Simulation summary

DFT-r2SCAN run on RaCdTl (P6₃/mmc) finished: D_calc = 8.30 g/cm3, cohesive energy (E_coh) = 1.90 eV per atom, DOS(E_F) = 0.22 per eV per atom
DFT-r2SCAN run on Fe₃Ge₂As (P6/mmm) finished: D_calc = 7.28 g/cm3, ΔE vs. competing phases = 67 meV atom⁻¹, cohesive energy (E_coh) = 4.11 eV per atom, DOS(E_F) = 0.27 per eV per atom
DFT-r2SCAN run on MoN₂ (molybdenum dinitride) (P6₃/mmc) finished: D_calc = 7.27 g/cm3, ΔE vs. competing phases = 32 meV atom⁻¹, cohesive energy (E_coh) = 5.48 eV per atom
r2SCAN+rVV10 run on Ti₃TaNb₃Mo (R3m) finished: D_calc = 8.50 g/cm3, cohesive energy (E_coh) = 6.13 eV per atom, DOS(E_F) = 1.53 per eV per atom
DFT-r2SCAN run on Li14N5 (R-3m) finished: D_calc = 1.69 g/cm3, ΔE vs. competing phases = 51 meV atom⁻¹, cohesive energy (E_coh) = 2.81 eV per atom, DOS(E_F) = 0.19 per eV per atom
DFT-PBE run on Cs₅AuTe₂ (P4/nmm) finished: D_calc = 4.12 g/cm3, ΔE vs. competing phases = 6 meV atom⁻¹, cohesive energy (E_coh) = 2.29 eV per atom
DFT-PBE run on TaV₃B₄ (Pmm2) finished: D_calc = 8.06 g/cm3, ΔE vs. competing phases = 29 meV atom⁻¹, cohesive energy (E_coh) = 6.98 eV per atom, DOS(E_F) = 0.31 per eV per atom
HSE06+D3 run on Ti₂Zn (R3̄m), without spin polarization finished: D_calc = 5.71 g/cm3
DFT-PBE run on Sc₃IrAl₃Si₂ (P6̄2m) finished: D_calc = 4.97 g/cm3, ΔE vs. competing phases = -64 meV atom⁻¹, cohesive energy (E_coh) = 5.21 eV per atom, DOS(E_F) = 0.30 per eV per atom
r2SCAN+rVV10 run on CsMnF₄ (P4/mbm) finished: D_calc = 4.42 g/cm3, ΔE vs. competing phases = 7 meV atom⁻¹, cohesive energy (E_coh) = 4.35 eV per atom
DFT-PBE run on Cs₄CdSb₂ (R3̄m) finished: D_calc = 3.67 g/cm3, ΔE vs. competing phases = -69 meV atom⁻¹, cohesive energy (E_coh) = 1.74 eV per atom
r2SCAN+rVV10 run on KPd₂Br₅ (Fdd2) finished: D_calc = 4.61 g/cm3, cohesive energy (E_coh) = 2.91 eV per atom